[r2SCAN+rVV10] antipolar orthorhombic (Pbca) Hf0.5Zr0.5O2 with Mg on 6.25% of the cation sites and compensating vacancies on 3.12% of the O sites, clamped to the polar phase's (001) plane at -2% biaxial strain, in its own lowest orientation, one quasi-random Hf15Zr15Mg2O62 cell: average Bader charge per Mg atom = 1.77 e, average Bader charge per Hf atom = 2.72 e, average Bader charge per Zr atom = 2.68 e, average Bader charge per O atom = -1.36 e
[r2SCAN+rVV10] AlN (wurtzite, overall cation-site occupancy: Mg 12.5%, Zr 12.5%, adjacent basal planes filled with dopants in turn), no external stress, supercell composition Al36Mg6Zr6N48: average Bader charge per Mg atom = 1.69 e